Simulation summary

## normally bonded Si-Si pair close to the interface in SiO2-on-Si(001) model 2, 1.9 Å into the Si from interface 1, total charge +1, reaction: Si-H-Si → Si-Si + H on a nearby anion
HISS results
remark: one path at one site in one model; not checked against measurements
forward activation energy: 1.67 eV

## clean bixbyite In2O3(111) surface, Si atom (in ClH2Si; bonded to 2 H and Cl, and to O of the surface) of reacted SiH2Cl2 (split into ClH2Si (on O) and Cl (on In)), coverage 0.56 per nm²
PBEsol ΔSCF on r2SCAN+rVV10 geometries results
remark: not checked against measurements; other products may be lower
Si 2p3/2 core-electron binding energy shift (ΔCEBE) from Si attached to 2 H and 2 Cl in an isolated SiH2Cl2 molecule: -1.20 eV